| compound | space group | system | method | remark | result |
|---|---|---|---|---|---|
| Ti4Ni5Ag3Al4 intermetallic | P-43m | - | DFT-HSE06 | - | density of states within about 0.4 eV of the Fermi level 0.432 states/eV per atom |
| CaPb3Ag4Bi4 intermetallic | Cm | - | DFT-HSE06 | - | density of states within about 0.4 eV of the Fermi level 0.196 states/eV per atom |
| Ga4N2PSb | Pmm2 | Ga_Sb^{0}, 32-atom supercell | v2-sregTM | - | density of states within about 0.4 eV of the Fermi level 0.132 states/eV per atom |
| Ir2Ni | Pnma | - | rev-vdW-DF2 | - | density of states within about 0.4 eV of the Fermi level 1.343 states/eV per atom |
| PtIn2 | Fm-3m | Pb substituting for In, 1 in 16 | DFT-r2SCAN | - | density of states within about 0.4 eV of the Fermi level 0.409 states/eV per atom |
| Ag2Cu3 intermetallic | P4_2/m | Cd_Cu (next to 6 Ag and 6 Cu), substituted fraction x = 1/18 | DFT-HSE06 | - | density of states within about 0.4 eV of the Fermi level 0.237 states/eV per atom |
| Cu3In intermetallic | C2/m | Al_In, substituted fraction x = 1/8 | DFT (LDA) | - | density of states within about 0.4 eV of the Fermi level 0.277 states/eV per atom |
| niobium gallium carbide Nb3GaC2 | P6_3/mmc | Sc_Nb (3-fold site), substituted fraction x = 1/24 | DFT-HSE06 | - | density of states within about 0.4 eV of the Fermi level 0.248 states/eV per atom |
| RuPdGaAl | F-43m | - | HISS | - | density of states within about 0.4 eV of the Fermi level 0.267 states/eV per atom |
| La6Rh2CoAu intermetallic | R3 | Ir_Rh (next to 1 Au and 6 La), substituted fraction x = 1/8 | vdW-DF-C09 | - | density of states within about 0.4 eV of the Fermi level 0.858 states/eV per atom |
| tantalum niobium molybdenum silicide TaNb2Mo2Si10 | Fmmm | V_Si^{0} (next to 2 Mo, 5 Si and 3 Ta), 45-atom supercell | DFT-HSE06 | - | density of states within about 0.4 eV of the Fermi level 0.274 states/eV per atom |
| Ir2Ga intermetallic | P2/m | V_Ga^{0}, 24-atom supercell | SOGGA | - | density of states within about 0.4 eV of the Fermi level 0.743 states/eV per atom |
| barium calcium tantalum oxide Ba4CaTa3O12 | Im-3m | - | r²SCAN+D3(BJ) | - | density of states within about 0.4 eV of the Fermi level 0.248 states/eV per atom |
| FeCo6Al5 intermetallic | C2/m | Ga_Al (site 3 of 3), substituted fraction x = 1/15 | DFT-r2SCAN | - | density of states within about 0.4 eV of the Fermi level 0.416 states/eV per atom; spin polarisation near the Fermi level 26.99 %; net spin moment of the cell 17.87 μB; largest spin moment on one atom 3.028 μB |
| Ba5Ga2Al3Sn | P-6m2 | - | DFT-HSE06 | doubtful | density of states within about 0.4 eV of the Fermi level 0.278 states/eV per atom |
| WAl3 intermetallic | Pmm2 | - | DFT-HSE06 | - | density of states within about 0.4 eV of the Fermi level 0.250 states/eV per atom |